DFT results

RPBE at r2SCAN's lattice run on c-Si, Si interstitial (Si_{i}), defect with full tetrahedral symmetry, q = +2 finished: mean distance from Si to 4 Si neighbours (for the defect's Si, 64-site cell, one k-point) = 2.467 Å
r²SCAN run on 4H-SiC, Cl-Si pair (ClC–SiC), 4H polytype, +3 charge state, C1 symmetry finished: mean distance from Si to 4 Si neighbours (for the defect's Si) = 2.141 Å, net spin moment = 0 μB